Calculated properties

At the GFN1-xTB (tight binding) level, rhombohedral Ge5Si3C2 [R3m] (ε_biax = +1.5% in the (0001) plane) shows a near-Fermi-level density of states (DOS, window half-width ≈ 0.2 eV) of 0.108 states/eV per atom.

At the PBE+D3(BJ) level, NbWS3Se [P3m1] (+1% biaxial strain in the (0001) plane) shows a near-Fermi-level density of states (DOS, window half-width ≈ 0.2 eV) of 0.457 states/eV per atom, a strain-induced change in total energy of 2.541 meV per atom and an average in-plane stress (tensile positive) of 2.446 GPa.

At the revPBE level, Cu3Au-type Ir3Sc shows a near-Fermi-level density of states (DOS, window half-width ≈ 0.2 eV) of 1.071 states/eV per atom, an average electron speed at the Fermi level of 3.839 10⁵ m/s, a G_Hill of 110.9 GPa, a Young's modulus (Voigt–Reuss–Hill average) of 287.4 GPa, a second-order elastic constant C11 of 319.7 GPa and a second-order elastic constant C12 of 192.4 GPa.

According to DFT (PBE), cubic lanthanum titanium trioxide [Pm-3m] (in the LaCoO3 lattice) has a near-Fermi-level density of states (DOS, window half-width ≈ 0.2 eV) of 0.363 states/eV per atom.

According to DFT (PBE), cubic RuNdO3 [Pm-3m] has a near-Fermi-level density of states (DOS, window half-width ≈ 0.2 eV) of 1.663 states/eV per atom, a spin polarization near the Fermi level of 80.56 % and a maximum spin magnetic moment on a single atom of 3.159 Bohr magnetons.

At the DFT (PBE) level, ThCr2Si2-type Pd2SrSb2 (ε_biax = -0.75% in the (001) plane) shows a near-Fermi-level density of states (DOS, window half-width ≈ 0.2 eV) of 0.398 states/eV per atom, a strain-induced change in total energy of 0.761 meV per atom and an average in-plane stress (tensile positive) of -0.687 GPa.

At the DFT (PBE) level, trigonal Pb2GeSn [P3m1] shows a near-Fermi-level density of states (DOS, window half-width ≈ 0.2 eV) of 0.582 states/eV per atom and an average electron speed at the Fermi level of 7.315 10⁵ m/s.

According to DFT (PBE), cubic Nb2SrBaO6 [Fm-3m] has a near-Fermi-level density of states (DOS, window half-width ≈ 0.2 eV) of 0.263 states/eV per atom, a G_Hill of 85.73 GPa, a Young's modulus (Voigt–Reuss–Hill average) of 220.6 GPa, a second-order elastic constant C11 of 324.1 GPa, a second-order elastic constant C12 of 96.19 GPa and a second-order elastic constant C44 of 70.77 GPa.

At the DFT (PBE) level, Hf2CN [R-3m] shows a near-Fermi-level density of states (DOS, window half-width ≈ 0.2 eV) of 0.227 states/eV per atom, an average electron speed at the Fermi level of 8.931 10⁵ m/s, a Drude ħω_p (rms average over x, y and z) of 6.782 eV, an ωp (basal plane) of 6.880 eV, a c-axis Drude plasma frequency of 6.583 eV and a (ρλ)_avg over directions of 10.45 10⁻¹⁶ Ω m².

According to LDA (VWN), trigonal Pd3TeSe5 [P3m1] has a near-Fermi-level density of states (DOS, window half-width ≈ 0.2 eV) of 0.433 states/eV per atom.

At the r2SCAN+rVV10 level, orthorhombic Sn2Au3Cu3 [Amm2] shows a near-Fermi-level density of states (DOS, window half-width ≈ 0.2 eV) of 0.251 states/eV per atom.

At the DFT (r2SCAN) level, cubic SnAuCu2 [Fm-3m] shows a near-Fermi-level density of states (DOS, window half-width ≈ 0.2 eV) of 0.261 states/eV per atom and an average electron speed at the Fermi level of 11.42 10⁵ m/s.